| crystal | case | functional | remark | A_iso(³¹P) [MHz] | ³¹P anisotropic hyperfine coupling constant b (A∥ = a + 2b) [MHz] |
|---|---|---|---|---|---|
| Ga1 P1 | complex of tellurium at the phosphorus position and a vacancy on the gallium sublattice, charge -1, spin 1/2, about Cs symmetry, nucleus: P with 3 Ga at 2.35 Å, with the most spin | r2SCAN on HSE06 geometries | the isotropic part lacks core polarization | 448 | 197 |